Computed values

According to hybrid DFT (HSE06), Ga₅AlP₆ (#156) has a theoretical band gap of 2.27 eV.